First-principles data

hcp La (space group P6_3/mmc); PET-OMat-S (machine-learned potential); lowest ω_opt(Γ) (< 0 if imaginary): 14.01 cm⁻¹
Cu2InGaO4 (space group Pmma); SevenNet-0+D3(BJ) (machine-learned potential); formation enthalpy: -1.25 eV atom⁻¹
Mo1 S4 Zr1 (space group P-6m2); GFN1-xTB (tight binding) (remark: doubtful: it relaxed to a cell whose proportions differ from the given one's by over 8%); volume: 19.5 Å³/atom
C54 TiSi2, pressurized to 4 GPa; r2SCAN; near-Fermi-level density of states (DOS, window half-width ≈ 0.2 eV): 0.333 states/eV per atom
Sc2I3Br3 (space group R3); HSE06; theoretical energy band gap: 3.15 eV
Au1 Cu1 O2 (space group R-3m), pressurized to 4 GPa; r2SCAN; volume: 11.5 Å³/atom
Ge3 Hf3 N8 (space group R3); PET-OMAD-S (machine-learned potential); elastic constant C11: 195.1 GPa; elastic constant C12: 105.8 GPa; elastic constant C13: 120.4 GPa; elastic constant C33: 278.4 GPa; elastic constant C44: 38.24 GPa
As1 Au1 N1 Sb1 (space group R3m), pressurized to 3 GPa; PBE; theoretical energy band gap: 0.00 eV
MgZnCl4 (space group C2/m), -1.6% biaxial strain in the (100) plane; PBEsol+D3; volume: 20.3 Å³/atom
Ba1 Hf2 O6 Sr1 (space group Imm2), strained +3.38% in shear between [100] and [010]; MACE-MPA-0 (machine-learned potential); energy difference ΔE with respect to the unstrained lattice: 4.554 meV atom⁻¹; shear component of the stress tensor: 2.995 GPa
Cd2ZnSe3 (space group P3m1); LDA; elastic constant C33: 105.8 GPa; elastic constant C44: 12.90 GPa; Poisson's ratio (Voigt–Reuss–Hill average): 0.388; longitudinal wave velocity of the polycrystalline aggregate: 3.905 km s⁻¹; polycrystalline transverse sound velocity: 1.670 km s⁻¹; θD from the mean sound velocity: 192.0 K
Cu1 Ni1 (space group C2/m); LDA; shortest Ni nearest-neighbour distance: 2.409 Å; longest Ni bond length in the first coordination shell: 2.476 Å